Crystal & Symmetry & Theory & Result \\
\hline
ZrNi2Cu & P4/mmm, No. 123 & GGA-PBEsol & incompressibility 169 GPa \\
Ta5Cu & C2/m, No. 12 & r²SCAN & density of states N(E) averaged over approximately EF ± 0.2 eV 0.794 states/eV per atom \\
BaCuSn & Imm2, No. 44 & r²SCAN & density of states N(E) averaged over approximately EF ± 0.2 eV 0.288 states/eV per atom; directionally averaged bare plasma frequency 2.047 eV; ⟨ρλ⟩ (orientational average) 54.05 10⁻¹⁶ Ω m² \\
PtAuIn & Imma, No. 74 & GGA-PBEsol & incompressibility 128 GPa \\